- Os2B3 (P63/mmc, No. 194): r2SCAN+rVV10 formation energy from the elements -0.27 eV atom⁻¹
- Ac2AgGa7 (P-4m2): r2SCAN formation energy from the elements -0.55 eV atom⁻¹
- SrMg5Sb2As2 (P-3m1): r2SCAN formation energy from the elements -0.82 eV atom⁻¹
- KNa3(SO4)2 (P-3): r2SCAN formation energy from the elements -1.99 eV atom⁻¹
- Na6CdTe4 (P63mc): r2SCAN+rVV10 formation energy from the elements -1.00 eV atom⁻¹
- LiICl4 (P4/n, No. 85): r2SCAN+D4 formation energy from the elements -0.91 eV atom⁻¹
- ThIrAu (I4/mmm, No. 139): PBE formation energy from the elements -0.82 eV atom⁻¹
- SrCl2 (P4/nmm): HSE06 formation energy from the elements -2.60 eV atom⁻¹; vs experimental value: SrCl2 (Fm-3m): formation enthalpy = -833.85 kJ/mol (298.15 K)
- TaO(PO4) (Cc, No. 9): r2SCAN formation energy from the elements -2.79 eV atom⁻¹
- CaGeTe2 (R-3m, No. 166): r2SCAN formation energy from the elements -0.89 eV atom⁻¹
- CaRe2O8 (P4/nnc, No. 126): r2SCAN formation energy from the elements -2.18 eV atom⁻¹
- Ba2B3S6Cl (P-6, No. 174): HSE06 formation energy from the elements -1.26 eV atom⁻¹
- Ga2GeSb2Te5 (P-3m1, No. 164): r2SCAN+rVV10 formation energy from the elements -0.22 eV atom⁻¹
- KYO2 (P63/mmc, No. 194): r2SCAN formation energy from the elements -3.01 eV atom⁻¹
- Zr2PdN (Cmcm): PBEsol formation energy from the elements -1.29 eV atom⁻¹
- TlGaAs2 (Pmc21, No. 26): r2SCAN+rVV10 formation energy from the elements -0.14 eV atom⁻¹
- SrGa4O7 (C2/c, No. 15): r2SCAN formation energy from the elements -2.30 eV atom⁻¹
- HgPtO2 (C2/m): optB86b-vdW formation energy from the elements -0.36 eV atom⁻¹
- Pa2GaSb3 (P-4m2, No. 115): r2SCAN+rVV10 formation energy from the elements -0.58 eV atom⁻¹
- LaBeSi (P-6m2): LDA formation energy from the elements -0.54 eV atom⁻¹
- Cu2Si9P5 (Pmm2, No. 25): r2SCAN formation energy from the elements -0.13 eV atom⁻¹
- NaHgSn (P63/mmc, No. 194): r2SCAN+rVV10 formation energy from the elements -0.19 eV atom⁻¹
- double perovskite Cs2CuSbCl6: r2SCAN+rVV10 formation energy from the elements -1.56 eV atom⁻¹
- ordered KTa0.5Nb0.5O3 (Pm, No. 6): r2SCAN formation energy from the elements -2.85 eV atom⁻¹
- HoNiB4 (I4/mmm, No. 139): r2SCAN formation energy from the elements -0.64 eV atom⁻¹
- BaPd2Al2 (P4/nmm, No. 129): PBEsol formation energy from the elements -0.67 eV atom⁻¹
- RbMo2SbO8 (C2/c, No. 15): r2SCAN+rVV10 formation energy from the elements -2.04 eV atom⁻¹
- Na2(ClO4)Cl (P4/nmm, No. 129): r2SCAN formation energy from the elements -0.98 eV atom⁻¹; vs experimental value: NaClO2 (C2/c): formation enthalpy = -307.02 kJ/mol, or -0.79551 eV/atom (298 K)
- TiO2 (Pnma, No. 62): r2SCAN formation energy from the elements -3.26 eV atom⁻¹; vs experimental value: TiO2 (rutile, P42/mnm): formation enthalpy = -945 kJ/mol, or -3.26 eV/atom (298 K)
- Li7RuRh (P3m1, No. 156): r2SCAN formation energy from the elements 0.18 eV atom⁻¹
- Bi2InS4Cl (C2/m): r2SCAN+rVV10 formation energy from the elements -0.72 eV atom⁻¹
- Tl2Se4Cl (C2, No. 5): r2SCAN+rVV10 formation energy from the elements -0.40 eV atom⁻¹